Formula & Symmetry & System & Functional & Remark & Result \\
\hline
GeSi₂N₄ (010) & P2₁/m & 7.4 Å slab & LDA & - & average nearest-neighbor distance 1.696 Å; distance between the top and bottom atomic planes of the slab 6.464 Å; shortest interatomic distance 1.599 Å \\
IrO₂ & - & (100)-oriented film, thickness ≈ 9 Å, Se substituted for the outermost O & PBE & - & average nearest-neighbor distance 2.033 Å; height difference Δz between the highest and lowest atoms 9.961 Å; distance from a substituent to the closest unsubstituted atom of the slab 2.311 Å \\
Cd2SeTe & P3m1 & (11-20) surface, 4.4 Å film & LDA & - & average nearest-neighbor distance 2.573 Å; distance between the top and bottom atomic planes of the slab 2.933 Å; shortest interatomic distance 2.527 Å \\
CoNiAl₂ (110) & P4/mmm & 4.1 Å slab & PBE & - & average nearest-neighbor distance 2.473 Å; distance between the top and bottom atomic planes of the slab 2.184 Å; shortest interatomic distance 2.469 Å \\
scheelite-type AgReO₄ (001) & - & 11.6 Å slab & r²SCAN & - & average nearest-neighbor distance 1.874 Å; distance between the top and bottom atomic planes of the slab 10.74 Å; shortest interatomic distance 1.734 Å \\
ordered Hf₀.₅Ti₀.₅O₂ (100) & I4̄m2 & 5.8 Å slab & PBEsol & - & average nearest-neighbor distance 1.883 Å; distance between the top and bottom atomic planes of the slab 4.763 Å; shortest interatomic distance 1.739 Å \\
fluorite-type CoSi₂ (111) & Fm3̄m & 9.2 Å slab & PBEsol & - & average nearest-neighbor distance 2.285 Å; distance between the top and bottom atomic planes of the slab 7.509 Å; shortest interatomic distance 2.266 Å \\
SrCaF4 & P4/mmm & (101) surface, 9.7 Å film & PBEsol & - & average nearest-neighbor distance 2.383 Å; distance between the top and bottom atomic planes of the slab 8.093 Å; shortest interatomic distance 2.347 Å \\
KCl (110) & - & 11.3 Å slab & PBE & - & average nearest-neighbor distance 3.110 Å; distance between the top and bottom atomic planes of the slab 8.936 Å; shortest interatomic distance 3.077 Å \\
SnO₂ (0001) & P3₁21 & 6.3 Å slab & PBEsol & - & average nearest-neighbor distance 1.978 Å; distance between the top and bottom atomic planes of the slab 3.168 Å; shortest interatomic distance 1.929 Å \\
P-AuBr & - & two-dimensional structure, layer count 1 & PBE+D3(BJ) & doubtful & average nearest-neighbor distance 2.498 Å \\
Cd₅S₂Se₂Te (100) & I4̄m2 & 8.6 Å slab & r²SCAN & - & average nearest-neighbor distance 2.577 Å; distance between the top and bottom atomic planes of the slab 7.328 Å; shortest interatomic distance 2.497 Å \\
β-tin Si & I41/amd & (110) surface, 11.9 Å film & PBE & - & average nearest-neighbor distance 2.458 Å; distance between the top and bottom atomic planes of the slab 10.12 Å; shortest interatomic distance 2.433 Å \\
Hf₃TiC₂N₂ (110) & P4mm & 9.1 Å slab & PBE & - & average nearest-neighbor distance 2.159 Å; distance between the top and bottom atomic planes of the slab 7.057 Å; shortest interatomic distance 1.989 Å \\
PtPdSe₂S₂ (010) & P2₁/c & 11.1 Å slab & LDA & - & average nearest-neighbor distance 2.274 Å; distance between the top and bottom atomic planes of the slab 9.405 Å; shortest interatomic distance 2.134 Å \\
NbW₂CN₂ (100) & C2 & 12.1 Å slab & PBEsol & - & average nearest-neighbor distance 2.120 Å; distance between the top and bottom atomic planes of the slab 10.93 Å; shortest interatomic distance 2.039 Å \\
Pb2SnS2Se & P3m1 & (11-20) surface, 4.3 Å film & PBE & - & average nearest-neighbor distance 2.702 Å; distance between the top and bottom atomic planes of the slab 2.147 Å; shortest interatomic distance 2.616 Å \\
HfSiO₄ (001) & P2₁/c & 10.0 Å slab & PBE & - & average nearest-neighbor distance 1.800 Å; distance between the top and bottom atomic planes of the slab 8.800 Å; shortest interatomic distance 1.680 Å \\
NdPt3 & Pm-3m & (111) surface, 4.7 Å film & PBEsol & - & average nearest-neighbor distance 2.774 Å; distance between the top and bottom atomic planes of the slab 3.074 Å; shortest interatomic distance 2.716 Å \\
Li3LaCSe & P3m1 & (11-20) surface, 10.1 Å film & PBE & - & average nearest-neighbor distance 2.320 Å; distance between the top and bottom atomic planes of the slab 10.92 Å; shortest interatomic distance 2.039 Å \\
CrSiTe₃ & R3̄ & two-dimensional structure, layer count 1 & rVV10 & - & average nearest-neighbor distance 2.557 Å; height difference Δz between the highest and lowest atoms 3.493 Å; lattice parameter a 6.866 Å \\
monoclinic GaAlO₃ (100) & - & 11.8 Å slab & PBE & - & average nearest-neighbor distance 1.862 Å; distance between the top and bottom atomic planes of the slab 9.950 Å; shortest interatomic distance 1.821 Å \\
NiCuAl & Cm & (010) surface, 8.2 Å film & PBE & - & average nearest-neighbor distance 2.426 Å; distance between the top and bottom atomic planes of the slab 6.907 Å; shortest interatomic distance 2.384 Å \\
PtPdSi2 & P21/m & (010) surface, 5.3 Å film & PBE & - & average nearest-neighbor distance 2.405 Å; distance between the top and bottom atomic planes of the slab 3.393 Å; shortest interatomic distance 2.384 Å \\
O3-NaScO2 & R-3m & (11-20) surface, 7.9 Å film & PBEsol & - & average nearest-neighbor distance 2.111 Å; distance between the top and bottom atomic planes of the slab 6.364 Å; shortest interatomic distance 1.990 Å \\
WMoS₂Se₂ & Cm & two-dimensional structure, layer count 1 & PBE+D3(BJ) & - & average nearest-neighbor distance 2.445 Å; height difference Δz between the highest and lowest atoms 3.458 Å; lattice parameter a 3.219 Å; b-axis lattice constant 5.562 Å \\
Pt₃Au₂Ag (010) & Amm2 & 6.9 Å slab & PBEsol & - & average nearest-neighbor distance 2.653 Å; distance between the top and bottom atomic planes of the slab 5.711 Å; shortest interatomic distance 2.548 Å \\
GeBiSbTe₄ & R3m & two-dimensional structure, layer count 1 & r2SCAN+rVV10 & - & average nearest-neighbor distance 3.003 Å; height difference Δz between the highest and lowest atoms 10.93 Å; lattice parameter a 4.283 Å \\
Ga₃AlP₃As (112̄0) & R3m & 3.9 Å slab & PBEsol & - & average nearest-neighbor distance 2.305 Å; distance between the top and bottom atomic planes of the slab 2.626 Å; shortest interatomic distance 2.283 Å \\
HgSnN₂ (112̄0) & R3m & 7.1 Å slab & PBEsol & - & average nearest-neighbor distance 2.050 Å; distance between the top and bottom atomic planes of the slab 6.163 Å; shortest interatomic distance 1.975 Å \\
ordered Mo₀.₅W₀.₅Si₂ (010) & Cmmm & 11.7 Å slab & PBEsol & - & average nearest-neighbor distance 2.549 Å; distance between the top and bottom atomic planes of the slab 10.25 Å; shortest interatomic distance 2.507 Å \\
Hg₃S₂Te (112̄0) & P3m1 & 8.5 Å slab & LDA & - & average nearest-neighbor distance 2.512 Å; distance between the top and bottom atomic planes of the slab 7.515 Å; shortest interatomic distance 2.453 Å \\